Calculations on HfC (P63mc) with GGA-PBE (remark: doubtful) yield a static dielectric constant of 21.
Calculations on HfSn3S3Se5 (#6) (-2.25% (001) biaxial strain, out-of-plane dimension fixed) with r²SCAN0 (remark: doubtful: the step to a band edge, which was taken from another method's bands, may not hold here) yield a calculated band gap of 0.9 eV.
With PBE+U, we obtain for In3MnNi2O9 (#63) a lattice constant a of 10.11 Å, a lattice constant b of 5.925 Å and a lattice constant c of 12.02 Å.
Calculations on Na2VNbO6 (#225) with SevenNet-0 (machine-learned potential) (remark: without LO-TO splitting) yield a highest zone-center phonon of 859 cm-1.
Calculations on ordered ScSbS1.5Se1.5 (#160) (at 1 GPa) with optB88-vdW yield a calculated band gap of 1.2 eV.
With SevenNet-0 (machine-learned potential), we obtain for ordered Mg0.2Cd0.8S0.6Se0.4 (#8) a shear modulus (Hill average) of 24.58 GPa, a Young's modulus (Hill average) of 65.40 GPa, a Poisson's ratio (Hill average) of 0.331, a longitudinal speed of sound in a polycrystal of 4.158 km/s, a transverse speed of sound in a polycrystal of 2.092 km/s and an elastic Debye temperature of 251.1 K.
Calculations on Hg4ZnSe5 (R3m) with PET-MAD-S 1.6 (machine-learned potential) (remark: without LO-TO splitting) yield a highest zone-center phonon of 216 cm-1.
Calculations on ZrPtS2Se2 (P-3m1) (+6.75% shear strain between [1-100] and [11-20]) with optB88-vdW yield a density of states within about 0.4 eV of the Fermi level of 0.161 states/eV per atom.